Simulation summary

Within PBEsol+SOC, tetragonal Ga5FeU [P4/mmm] is found to have a density of states within about 0.2 eV of the Fermi level of 0.948 states/eV per atom, a largest spin moment on one atom of 0.756 μB and a largest orbital moment on one atom, in size of 0.777 μB. Within DFT-PBEsol, Ti2GaN [P63/mmc] (+1.6% uniaxial strain along [1-100]) is found to have a density of states within about 0.2 eV of the Fermi level of 0.424 states/eV per atom, an energy relative to the unstrained cell of 2.635 meV/atom and a uniaxial stress, positive in tension of 4.148 GPa. orthorhombic IrCoNb2 [Pmn21] ((010) biaxial strain, ε = -4.5%) was studied in MS-B86bl, where its density of states within about 0.2 eV of the Fermi level equals 0.655 states/eV per atom. orthorhombic Al4CuIrBa2 [Amm2] (+2.4% (100) biaxial strain, out-of-plane dimension fixed) was studied in DFT-PBEsol, where its density of states within about 0.2 eV of the Fermi level equals 0.582 states/eV per atom, its energy relative to the unstrained cell equals 9.783 meV/atom and its mean in-plane stress, positive in tension equals 2.791 GPa. tetragonal Ga2Co [P4/mmm] was studied in vdW-DF3-opt2, where its density of states within about 0.2 eV of the Fermi level equals 0.556 states/eV per atom and its mean Fermi velocity equals 5.267 10⁵ m/s. Within DFT-PBEsol, hexagonal CoFeAs [P-62m] is found to have a density of states within about 0.2 eV of the Fermi level of 0.665 states/eV per atom, a spin polarisation near the Fermi level of -71.42 %, a largest spin moment on one atom of 1.971 μB, a magnetocrystalline anisotropy (positive for an easy axis) of -0.078 meV/atom, a magnetocrystalline anisotropy per volume (positive for an easy axis) of -1.059 MJ/m³ and an orbital moment of the most magnetic element of 0.047 μB. Within DFT-r2SCAN, tetragonal ZnFe2RuC [P4/mmm] ([001] axis strained uniaxially by +3.6%) is found to have a density of states within about 0.2 eV of the Fermi level of 0.664 states/eV per atom, a spin polarisation near the Fermi level of -45.15 % and a largest spin moment on one atom of 2.353 μB. Within DFT-HSE06, monoclinic InSn2AgTe4 [P2/m] (+3% (100) biaxial strain, out-of-plane dimension fixed) is found to have a density of states within about 0.2 eV of the Fermi level of 0.328 states/eV per atom. Within DFT (LDA), cubic Cu4YCd [F-43m] is found to have a density of states within about 0.2 eV of the Fermi level of 0.455 states/eV per atom. Within DFT-PBEsol, rhombohedral Mo2O3 (molybdenum sesquioxide) [R-3c] ([11-20] axis strained uniaxially by -2%) is found to have a density of states within about 0.2 eV of the Fermi level of 0.145 states/eV per atom, an energy relative to the unstrained cell of 4.408 meV/atom and a uniaxial stress, positive in tension of -6.508 GPa. Within revTPSS, WRu4 [I4/m] is found to have a density of states within about 0.2 eV of the Fermi level of 1.022 states/eV per atom. Within DFT-r2SCAN, tetragonal CuRu2Ti3 [P4/mmm] ([001] axis strained uniaxially by +0.8%) is found to have a density of states within about 0.2 eV of the Fermi level of 0.664 states/eV per atom, an energy relative to the unstrained cell of 0.364 meV/atom and a uniaxial stress, positive in tension of 1.376 GPa. trigonal Bi2Zn2Ba [P-3m1] was studied in WC, where its density of states within about 0.2 eV of the Fermi level equals 0.092 states/eV per atom. hexagonal PdHfSb [P-62m] (+1% (0001) biaxial strain, out-of-plane dimension fixed) was studied in LAK, where its density of states within about 0.2 eV of the Fermi level equals 0.739 states/eV per atom. orthorhombic Ni2Pd2PtFe3 [Amm2] (+1% (010) biaxial strain, out-of-plane dimension fixed) was studied in DFT-PBEsol, where its density of states within about 0.2 eV of the Fermi level equals 0.833 states/eV per atom, its spin polarisation near the Fermi level equals -62.17 % and its largest spin moment on one atom equals 3.003 μB. layered LiNiO2 [R-3m] (at 8 GPa) was studied in DFT-r2SCAN, where its density of states within about 0.2 eV of the Fermi level equals 0.540 states/eV per atom, its mean Fermi velocity equals 1.846 10⁵ m/s, its spin polarisation near the Fermi level equals 100 % and its largest spin moment on one atom equals 0.924 μB. Within r2SCAN+D3(BJ), trigonal TiW2S2Se4 [P3m1] (-3.6% uniaxial deformation along [11-20], cell otherwise fixed) is found to have a density of states within about 0.2 eV of the Fermi level of 0.207 states/eV per atom, an energy relative to the unstrained cell of 16.98 meV/atom and a uniaxial stress, positive in tension of -7.551 GPa. Within OFR2, tetragonal Au4HfMg3 [P4/mmm] is found to have a density of states within about 0.2 eV of the Fermi level of 0.463 states/eV per atom. AlB2-type MgB2 [P6/mmm] was studied in DFT-HSE06, where its density of states within about 0.2 eV of the Fermi level equals 0.184 states/eV per atom and its mean Fermi velocity equals 9.892 10⁵ m/s. cubic Zn7Ta [Fm-3m] was studied in DFT-HSE06, where its density of states within about 0.2 eV of the Fermi level equals 0.182 states/eV per atom. hexagonal niobium diboride (shear strain of +2.25% between the [1-100] and [11-20] directions) was studied in mBEEF, where its density of states within about 0.2 eV of the Fermi level equals 0.338 states/eV per atom, its mean Fermi velocity equals 8.381 10⁵ m/s, its energy relative to the unstrained cell equals 3.797 meV/atom and its shear stress equals 5.888 GPa. Within DFT-PBEsol, trigonal Co2Ag3Ru [P3m1] (lattice fixed to that of RuNi3Co2) is found to have a density of states within about 0.2 eV of the Fermi level of 0.767 states/eV per atom, a spin polarisation near the Fermi level of -12.76 % and a largest spin moment on one atom of 1.309 μB. Within DFT-PBEsol, Na2CoNiO4 [C2/m] (+1.8% shear strain between [100] and [010]) is found to have a density of states within about 0.2 eV of the Fermi level of 0.354 states/eV per atom, a spin polarisation near the Fermi level of 98.80 %, a largest spin moment on one atom of 0.812 μB, an energy relative to the unstrained cell of 0.644 meV/atom and a shear stress of 1.228 GPa. MnRh2Al4 [R-3m] (on the lattice of MnCo2Al4) was studied in DFT-PBEsol, where its density of states within about 0.2 eV of the Fermi level equals 0.346 states/eV per atom, its spin polarisation near the Fermi level equals -16.55 %, its largest spin moment on one atom equals 2.676 μB, its magnetocrystalline anisotropy (positive for an easy axis) equals 0.007 meV/atom, its magnetocrystalline anisotropy per volume (positive for an easy axis) equals 0.091 MJ/m³ and its orbital moment of the most magnetic element equals 0.029 μB.